DFT results

CsUF4 in Pnma was studied in DFT-r2SCAN, where its cell volume per atom equals 18 Å^3/atom.
Within DFT-r2SCAN, KY2FeS5 in P3m1 is found to have a cell volume per atom of 24 Å^3/atom.